HSE predicts that the Ti<sub>Si</sub>–C<sub>Si</sub> complex in beta-Si<sub>3</sub>N<sub>4</sub> (charge -3, spin 1/2, about C1 symmetry, nucleus: N with 1 C at 1.43 Å, 1 Si at 1.70 Å and 1 Ti at 1.91 Å, 1.91 Å from the atom with the most spin) has an isotropic ¹⁴N hfcc of -5.62 MHz, a ¹⁴N dipolar HFCC A<sub>dip</sub> (A∥ = A<sub>iso</sub> + 2A_dip) of -0.68 MHz, a ¹⁴N nuclear quadrupole coupling constant of 2.75 MHz, a quadrupole asymmetry parameter of 0.18, a net unpaired spin inside the atomic Voronoi polyhedron of -0.009 electrons and a s-projected spin magnetization within the atom's PAW sphere of -0.002 electrons.